DFT results

1. bismuth disulfide [P2_1, No. 4]: r2SCAN+rVV10 and r2SCAN frequency of the strongest Raman-active phonon 276 cm-1, percent of the area under the Raman spectrum due to the strongest band 30, Raman efficiency (strongest line) 16000 ×10⁻⁹ per cm per sr, total Raman scattering efficiency S 52000 ×10⁻⁹ per cm per sr, isotropic average of the electronic dielectric tensor 12.06
2. MgSiAsP [Cc]: HSE06+SOC undoped Seebeck coefficient at 900 K in the density-of-states scattering model -886 μV K⁻¹
3. ordered Mg0.25Cd0.75Se [P-43m, No. 215], holes in the valence band: r2SCAN+SOC absolute Seebeck coefficient S(T = 300 K) at doping level N = 1e+18 cm⁻³ 539 μV K⁻¹, absolute Seebeck coefficient S(T = 300 K) at doping level N = 1e+19 cm⁻³ 343 μV K⁻¹, absolute Seebeck coefficient S(T = 300 K) at doping level N = 1e+20 cm⁻³ 162 μV K⁻¹, absolute Seebeck coefficient S(T = 300 K) at doping level N = 1e+21 cm⁻³ 55 μV K⁻¹
4. Te2SeO7 [Pmn2_1, No. 31]: r2SCAN+rVV10 and r2SCAN (remark: signs depend on the cell's orientation) e15 component of the piezoelectric stress tensor 0.30 C/m², e24 component of the piezoelectric stress tensor 0.04 C/m², e31 component of the piezoelectric stress tensor 0.67 C/m², e32 component of the piezoelectric stress tensor 0.58 C/m², e33 component of the piezoelectric stress tensor 0.67 C/m²